compound & symmetry & functional & width of hyperbolic range [eV] & mean interband ε2 from 800 to 2500 nm \\
\hline
Bi8Au2Rh & C2/m & r²SCAN+rVV10 & 0.00 & 57 \\
Zn3Pd2Sr & P6/mmm & r2SCAN meta-GGA & 0.00 & 25 \\
Pd4W & R-3m & r2SCAN meta-GGA & 0.00 & 62 \\
Ga4PdNi3La2 & P-4m2 & r2SCAN meta-GGA & 0.00 & 39 \\
Ga4La3Si4 & C2/m & r2SCAN meta-GGA & 0.00 & 39 \\
Pd3Te2 & Ibam & r2SCAN meta-GGA & 0.00 & 38 \\
SnInIrCa & Cmc21 & r2SCAN meta-GGA & 0.00 & 26 \\
Zn3Pt2Mg2 & C2/m & r2SCAN meta-GGA & 0.00 & 35 \\
AuIr2Ba6 & P-31m & r2SCAN meta-GGA & 0.00 & 14 \\
ZnZrHf & Fmmm & r2SCAN meta-GGA & 0.00 & 52 \\
CuCa2Sr & Cmcm & r2SCAN meta-GGA & 0.00 & 29 \\
Cr2CoNi9 & P4/mmm & r2SCAN meta-GGA & 0.00 & 63 \\
Ga3IrNb12 & Pmmm & r2SCAN meta-GGA & 0.00 & 62 \\
Pt5Pd2Mg & I4/mmm & r2SCAN meta-GGA & 0.00 & 68 \\
RhZr4Hf & C2/m & r2SCAN meta-GGA & 0.00 & 51 \\
In2Sc5 & R-3m & r2SCAN meta-GGA & 0.00 & 33 \\